Calculated properties

[r2SCAN meta-GGA] hexagonal LaNiPb (space group #194): crystal density = 9.01 g/cm³, decomposition energy (negative if stable) = 108 meV per atom, cohesive energy Ec = 4.24 eV per atom, N(EF) = 0.77 per eV per atom
[r2SCAN+D3] orthorhombic antimony tribromide (space group #19): crystal density = 4.38 g/cm³, decomposition energy (negative if stable) = -256 meV per atom [lab value: density 4.36 g/cm³ (alpha, calculated from X-ray cell)]